First-principles data

Q: What does r2SCAN+rVV10 give for Ag2SrGeSe4 in No. 31?
A: The energy spacing of the two uppermost valence bands is 0.35 eV.